Computed values

Crystal, Symmetry, System, observed, Theory, Theoretical band gap [eV]
trigonal AgScP2Se6, P-31c, -, -, HSE, 2.52
Bi2Al5Se8Br5, P3m1, -, -, HSE, 1.57
tetragonal TlS, I4/mcm, -, band gap 0.9 eV, G0W0 with spin-orbit coupling, 1.32
cubic KB2F7, Pa-3, start: r²SCAN, -, GW (G0W0@r2SCAN), 14.14
trigonal Th3Se2S4, P3m1, -, -, r2SCAN+rVV10, 2.91
orthorhombic Li2BaSi, Pmmn, -, -, HSE, 0.00
trigonal LuCuS2, P3m1, -, -, HSEsol, 2.35
monoclinic K4CrS3, Cc, -, -, r²SCAN, 0.98